DFT results

* AlGa3P4 in P-43m, No. 215, Pt interstitial, an ordered alloy: r2SCAN with HSE06 band edges (remark: a lower state may be missing; a charge may not be stable) maximum stable charge state 2 e
* (101) face of α-cristobalite (SiO2) bearing 4.9 single silanols (≡Si–OH) per square nanometre, reaction O-Zr(NEtMe)3* + H2S → O-Zr(NEtMe)2(SH)* + HNEtMe (co-reactant's ligand exchange; following O-H* + Zr(NEtMe)4 → O-Zr(NEtMe)3* + HNEtMe; the grafted Zr is bonded to one O and one OH of the surface), 1.63 nm² cell: HSE06-D3(BJ)//r2SCAN+rVV10 (remark: r2SCAN+rVV10 missed its lab check on barriers) barrier height above an intermediate 0.60 eV, ETS relative to the separated reactants -0.19 eV, reverse activation energy from an intermediate 1.22 eV, overall barrier Eb (biggest climb from any state to a downstream state, up to and including desorption) 1.12 eV
* reaction NiCp(NO)* → Ni(NO)* + (Cp)* on Si-terminated NiSi2(111) precovered with 5.2 I per nm², 1.15 nm² cell: rev-vdW-DF2 (remark: this method missed its lab check on clean surfaces' barriers; an adsorbed state may be short-lived) activation barrier relative to the adsorbed reactant 0.78 eV
* non-crystalline In-Ga oxide of metal composition In:Ga = 1:5, Ga atom (bonded to 4 O at 1.83 to 1.92 Å), defect-free, quenched sample 6: HSE06 on r2SCAN geometries (remark: such values missed their lab check; a learned potential made the glass) NQCC C_Q for Ga-71 20.8 MHz
* polar orthorhombic HfO2 in Pca21, No. 29, pair made of an Y atom occupying a Hf lattice site and a N atom occupying an O lattice site, in its lowest form at each charge: DFT-HSE06 (remark: not checked against measurements) relaxation volume in charge state +2 with the Fermi level at the valence band maximum 12.0 Å^3, ΔV_rel (q = +2, EF = EC) 14.8 Å^3, strain derivative of the defect formation energy, dE_f/dε, for biaxial tension in the (001) plane, q = +2, EF at the VBM -261 meV/%, ∂E_form/∂ε for [100] uniaxial loading with free lateral relaxation, tensile strain positive, charge +2, Fermi energy at the VBM -55 meV/%
* V_Si near the Al2O3/Si(001) interface, 0.4 Å into the Si from interface 2, the lower (001) face of Si against Al2O3, at a site bonded to 2 O + 2 Si, Fermi level at the VBM of Si, against Si: HISS (remark: one site in one model; includes a wider rearrangement of the stack; not converged with the cell's size; not checked against measurements) defect formation energy in charge state 0 3.51 eV, defect formation energy in charge state -1 4.19 eV
* hydroxyl-covered α-Al2O3(0001) bearing 5.1 bridging and 5.1 terminal OH per nm², surface O atom (bonded to 3 Al; accepting an H bond from O; 2.4 Å below the adsorbate-free surface's top heavy atom) beside reacted SiMe3Cl (split into C3H9Si (on O) and Cl (on Al)), coverage 0.73 per nm²: PBEsol ΔSCF on r2SCAN+rVV10 geometries (remark: its lab check passed, but had no case like this; other products may be lower) O 1s core-level binding energy (CLBE, from the surface's pre-adsorption vacuum level, aligned to one measured peak) 536.39 eV, O 1s CLS relative to the substrate component -0.12 eV
* amorphous multicomponent oxide with In, Ga and Zn cations in a mole ratio of 2:3:1, O atom (bonded to 1 In and 2 Ga; 3.49 Å from the defect) at interstitial H (charge -1; as H on metal; nearest metals Ga at 1.6 Å, In at 1.9 Å, Ga at 2.9 Å, In at 3.3 Å and Ga at 3.4 Å): LAK on r2SCAN geometries (remark: such values missed their lab check; a learned potential made the glass; usually not the lowest form at this charge; includes a lasting rearrangement of the glass) ¹⁷O quadrupole coupling C_Q (eQV_zz/h) 2.66 MHz
* InN (11-20) surface, otherwise clean, reaction C2H5* + H* → C2H6(g) (recombinative desorption) at two bonded surface atoms (In-C2H5 and N-H), 1.40 nm² cell: r2SCAN+rVV10 (remark: this method missed its lab check on barriers) forward reaction barrier, Ea,fwd 1.75 eV, reverse reaction barrier measured from an intermediate 1.55 eV
* adsorbate-free Co(0001) surface, ordered monolayer of the thiol C11H22S (R-SH → RS* + ½ H2, R = undec-10-enyl), 4.76 molecules per nm², 1 per cell: r2SCAN+rVV10 on rev-vdW-DF2 geometries (remark: not checked against measurements; uncertain by about 0.2 μB) adsorbate-induced shift in the spin moment of the FM slab 0.0 μB per molecule
* a (111) superlattice of perovskite BaTiO3 and BaSnO3, 2 and 2 cation planes in turn, stress-free, space group R-3m, pseudocubic axes a ≤ b ≤ c, single domain at 0 K and fixed strain: DFT-PBEsol (remark: the same calculation in r2SCAN+rVV10 missed its lab check) lowest principal static dielectric constant 44.6, intermediate principal value of the static permittivity tensor 810, largest principal zero-frequency dielectric constant 810
* amorphous multicomponent oxide with In, Ga and Zn cations in a mole ratio of 1:1:4, O atom (neighbours Ga at 1.87 Å (which has 4 O), Zn at 1.94 Å (4 O), In at 2.13 Å (5 O); 2.86 Å from the defect) at an O vacancy (charge +2; the missing O was bonded to 1 In and 2 Zn; nearest metals Zn at 1.9 Å, Zn at 2.2 Å, Zn at 2.6 Å, In at 3.0 Å and In at 3.4 Å), 1 eV broadening, energy scale calibrated to ZnO's measured peak: LAK with a full core hole on r2SCAN geometries (remark: such values missed their lab check; a learned potential made the glass) leading-edge position of the O K-edge XAS at σ_abs = 0.25 Mb 531.42 eV, O K-edge XAS intensity-weighted average energy (IWAE, 528–548 eV) 538.41 eV, oxygen K-edge absorption peak energy (1st of 3 peaks) 534.8 eV, energy of the 2nd of 3 maxima in the oxygen K-edge X-ray absorption spectrum 536.7 eV, hν at O K-edge XAS peak 3 of 3 544.9 eV
* Ni3Si in Pm-3m, L12 structure, in tension along [110], other stresses relaxed: DFT-r2SCAN Ni-Si bond length (most elongated bond of this type) under a tensile strain of 0% 2.448 Å, Ni-Si bond length (most elongated bond of this type) under a tensile strain of 1% 2.473 Å, Ni-Si bond length (most elongated bond of this type) under a tensile strain of 2.5% 2.510 Å
* reaction ScCp2Cl(g) + 19/4 [AlH(CH3)2]2(g) → Al3Sc(s) + 2 AlCp(g) + 7/2 Al(CH3)3(g) + AlCl(g) + 1/2 H2(g) + 17/2 CH4(g): ωB97M-V with measured sublimation enthalpies and rev-vdW-DF2's formation energy of the solid (remark: this method missed its lab check) enthalpy of reaction at 298 K 2.21 eV
* Co(CO)4* → Co(CO)3* + CO* step on a mixed Co/Si-terminated CoSi(100) slab carrying 5.1 co-adsorbed CH3 per nm², 1.17 nm² cell: r2SCAN+rVV10//rev-vdW-DF2 (remark: the same calculation in rev-vdW-DF2 missed its lab check on clean surfaces' barriers; the barrier may be too low, as DFT didn't follow the whole path; no saddle was found on the path; the slab's lower magnetic state isn't used; the top lies below the separated reactants or products) apparent barrier along the proposed path, referenced to the gas-phase reactant -2.19 eV
* clean AlN(10-10) surface, N atom (in C6H14N; bonded to 2 C, and to Al of the surface) of the adsorbed product of the step SiH3(NiPr2) → SiH3* + NiPr2*, coverage 1.08 per nm²: HSE06 ΔSCF on r2SCAN+rVV10 geometries (remark: not checked against measurements; the product may have lower forms) N 1s core-electron binding energy shift (ΔCEBE) relative to N attached to 2 C and Si in an isolated SiH3(NiPr2) molecule -1.04 eV
* the reaction SiH3Cl* → SiH2Cl* + H* on Ni/Si-terminated NiSi(111) precovered with 1.7 CH2CHCH2 per nm², 1.16 nm² cell: rev-vdW-DF2 (remark: this method missed its lab check on clean surfaces' barriers; the barrier may be too low, as DFT didn't follow the whole path; it binds differently on the clean surface; the clean surface's value is doubtful) ΔETS relative to the clean surface (gas-phase reference for both) -0.32 eV
* Ge, pair made of a substitutional In dopant and a substitutional Ga dopant, net spin 1 μB at charge -1 and 0 μB at charge -2: HISS (remark: the pair isn't bound at some charges; such values missed their lab check) luminescence band width at 0 K for capture of an electron by the defect with charge -1 0.15 eV, photoluminescence linewidth at 0 K for recombination of a valence-band hole with the defect in charge state -2 0.12 eV
* Al3InP4 in P-43m, No. 215, F atom occupying a P lattice site, an ordered alloy: r2SCAN with HSE06 band edges (remark: such peaks were too low in GaN) PL peak position for radiative electron capture by the +2 charge state 0.88 eV
* rhombohedral AlLaO3 in R-3c, No. 167, pair made of an O vacancy and a Si atom occupying an Al lattice site, charge +1: DFT-r2SCAN average Bader charge of 2 O atoms 3.3 Å from the defect center -1.58 e, average Bader charge of 2 O atoms 3.4 Å from the defect center -1.58 e, La Bader charge (one atom, 3.9 Å from the defect center) 2.16 e, Al Bader charge (one atom, 4.7 Å from the defect center) 2.52 e
* zinc-blende GaAs in F-43m, B on Ga's site next to O on As's site, charge +1, Cs symmetry, local vibrational mode: the highest of 4, mainly a stretch of O-B: DFT-r2SCAN (remark: the structure may be metastable in r2SCAN) mode frequency (harmonic) 1291 cm-1, harmonic frequency calculated in the 64-atom host supercell with one k-point 1301 cm-1, harmonic vibrational frequency with ¹⁸O substituted for ¹⁶O at the defect O atom 1263 cm-1, harmonic local-mode frequency with boron-10 substituted for the defect's boron-11 atom 1330 cm-1
* reaction of H3PO4 with TaO(OH)2–OTaO(OH)2 (model compound for Ta2O5) that cleaves the Ta–O linkage in aqueous solution, 2 further explicit waters, etchant at 1 mol/L, a path on which the metal first binds the new group: ωB97M-V/SMD//B3LYP-D4 (remark: this method missed its lab check; includes the metal's uptake of water; the metal may hold too few waters; forms with a further bridge, which can be much lower, were left out) G_rel of the product complex (25 °C, reference: infinitely separated reactants) -65.0 kJ/mol
* GaN, pair made of a S atom occupying a N lattice site and a Mn atom occupying a Ga lattice site, in its lowest form at each charge: DFT-r2SCAN (remark: the pair may not be bound; not checked against measurements) E(2+/+) - E_VBM 0.26 eV, linear pressure coefficient of ε(+2/+1) − E_VBM 7 meV/GPa, ∂(E_CBM − ε(+2/+1))/∂P 29 meV/GPa
* P-4m2 GaAlAs2 doped with 1.4×10²¹ cm⁻³ Te (6.25% of the As sites), ordered alloy, periodic array of neutral dopants, at the undoped r2SCAN lattice, no spin-orbit coupling: LAK on r2SCAN geometries (remark: not checked against measurements) band velocity at the Fermi surface normalized to the undoped band's (corrected for the dopant array's band folding) 0.99, spectral weight retained by the unfolded band at EF 98 %, projection of the band onto Te atoms at the Fermi surface 4.4 %, wavefunction weight of the undoped band on the replaced atom at kF 2.5 %
* single Cu adatom on the Al(111) surface whose outermost layer is one-quarter Ta: RPBE (remark: the same calculation in r2SCAN+rVV10 missed its lab check on metal adatoms; the adatom is metastable, as it's lower once it enters or rearranges the surface; the added element's arrangement is assumed) adsorption energy referenced to the isolated gas-phase atom (negative if bound) -2.448 eV
* the gas-phase protolysis GeCl4 + H2O2 → GeCl3OOH + HCl: PBE0-D3(BJ)//ωB97X-D3(BJ) (remark: the same calculation in ωB97M-V missed its lab check on activation energies) 298 K activation enthalpy for the singlet channel measured from the separated-reactant asymptote 86.1 kJ/mol
* SiH2CH3 adsorbed on Si-terminated tetragonal WSi2(112) precovered with 4.8 CH3 per nm², 1.24 nm² cell: r2SCAN+rVV10//rev-vdW-DF2 (remark: the same calculation in rev-vdW-DF2 missed its lab check on clean surfaces; the surface itself rearranges; an adsorbed state may be short-lived) adsorption energy relative to that on the clean surface (positive = destabilized) 0.73 eV
* ZnO, Au atom occupying a Zn lattice site, net spin 1 μB at charge +2 and 0 μB at charge +1: r2SCAN + one-dimensional multiphonon theory with HSE06 coupling (remark: one charge would lose its carrier to a band; depends on the cell's size; from an extrapolated curve; other routes probably dominate; such values missed their lab check badly, and real capture can be far faster) electron-capture cross section of the +2 charge state at 300 K, direct multiphonon process 5.6e-23 cm²
* reaction C2H4* → 2 CH2* on Al/Cu-terminated η2-CuAl(001) (axes b < c < a): rev-vdW-DF2 (remark: this method missed its lab check; a much lower path may exist) activation barrier relative to the adsorbed reactant 2.30 eV, apparent activation energy relative to the gas-phase reactant 0.92 eV
* HCOOH(ads) → COOH(ads) + H(ads) on Ru(10-15) with 1.2 nm⁻² of preadsorbed 2,3-dimethylbutadiene, 1.69 nm² cell, dmbd: 2,3-dimethylbutadiene: rev-vdW-DF2 (remark: not checked against measurements; an adsorbed state may be short-lived) energy of reaction with all species adsorbed separately -0.61 eV
* amorphous In-Ga oxide (In:Ga = 3:1), O atom (bonded to 2 In and 2 Ga; 3.80 Å from the defect) at interstitial H (charge -1; as H on metal; nearest metals In at 1.7 Å, In at 2.1 Å, In at 2.9 Å, Ga at 3.0 Å and In at 3.6 Å): HSE06 on r2SCAN geometries (remark: such values missed their lab check; a learned potential made the glass; usually not the lowest form at this charge; includes a lasting rearrangement of the glass) ¹⁷O quadrupole coupling C_Q (eQV_zz/h) 3.12 MHz
* Si2Cl6 on CoSi2(111), Si-terminated, precovered with iPr-dad (0.7 nm⁻²), 1.49 nm² cell, iPr-dad: 1,4-diisopropyl-1,4-diazabutadiene: rev-vdW-DF2 (remark: this method missed its lab check on clean surfaces; the clean surface's cell may differ in width) adsorption energy relative to that on the clean surface (positive = destabilized) -0.21 eV